Calculated properties

At the r²SCAN level, C on N's site next to Si on B's site in h-BN in P63/mmc (at the measured lattice, charge 0, atom: B with 2 N at 1.44 to 1.47 Å and 1 C at 1.47 Å, 1.5 Å from the defect) shows a Bader charge of B (ground state) of 2.13 e and a change in the Bader charge of B (from the perfect crystal) of -0.09 e.
According to r²SCAN, B in an interstitial position (B_i) in tantalum in Im-3m (ground-state configuration, B adjacent to 6 Ta) has a Bader charge of B of -1.68 e and a Bader volume of B of 11.1 Å³.
According to r²SCAN on r²SCAN+rVV10 geometries, a B atom (in BCl2; bonded to 2 Cl, and to O of the surface) of reacted BCl3 (split into BCl2 (on O) and CH3Cl (with CH3 from the slab, with no bond to the surface)) on (101) facet of SiO2 in the α-cristobalite phase capped with 4.9 OCH3 per nm² (coverage = 0.61/nm2) (remark: other products may be lower) has a Bader charge of B (ground state) of 2.19 e, a Bader charge of B (with the core hole, counting its charge) of 1.21 e and an adsorbate's gain of Bader electrons with the core hole (which overstates the charge transfer) of 0.48.
According to r²SCAN on r²SCAN+rVV10 geometries, a B atom (in BCl2; bonded to 2 Cl, and to N of the surface) of reacted BCl3 (split into BCl2 (on N) and Cl (on Si)) on pristine (10-10) facet of β-phase Si3N4 (coverage = 0.76/nm2) (remark: other products may be lower) has a Bader charge of B (ground state) of 2.12 e.